DFT results

According to r2SCAN with semicore states, an O atom (bonded to 1 Ga and 3 Zn at 1.88 to 2.14 Å) in amorphous InGaZnO4 of low density (5.24 g/cm³) (defect-free, quenched sample 8) (remark: such values missed their lab check; a learned potential made the glass) has a quadrupole coupling C_Q of ¹⁷O of 2.07 MHz.